DFT results

Q: What does r²SCAN give for interstitial hydrogen in amorphous InGaZnO4 quenched at 3 K/ps (168-atom sample no. 2) (remark: a learned potential made the glass; not checked against measurements; the RPA puts such levels lower in energy)?
A: The E_c − E(+1/-1) between the ground-state sites of the two charge states (q = -1: hydride only) is -1.12 eV and the (+1/-1) charge transition level below the conduction band minimum, between the most stable site of each charge state is -0.91 eV.